r2SCAN meta-GGA run on Cu4O3 (space group I4_1/amd) finished: density = 6.06 g/cm³, energy above competing phases = 13 meV/atom, cohesive energy = 4.08 eV/atom; vs measured: density 6.04 g/cm³ (paramelaconite, tetragonal)
r²SCAN+rVV10 run on magnesium diiodide (space group I-42d) finished: net moment = 0.0 μB/atom
r2SCAN meta-GGA run on Co4Fe5Ge3O16 (space group C2) finished: volume = 10 Å³/atom
r²SCAN+U run on Ni9O10 (space group P4/m) finished: energy of formation = -1.1 eV/atom
r2SCAN meta-GGA run on FeNiSiP (space group P21/m) finished: net moment = 0.0 μB/atom
r2SCAN meta-GGA run on LiNiSnO4 (space group Imma) finished: density = 5.38 g/cm³, energy above competing phases = 41 meV/atom, cohesive energy = 4.63 eV/atom
r2SCAN meta-GGA run on Mn2Fe2Si (space group P2_12_12_1) (remark: the magnetic order is undecided) finished: net moment = 2.4 μB/atom
DFT (PBE) run on NaTl-type LiCd (space group Fd-3m) finished: net moment = 0.0 μB/atom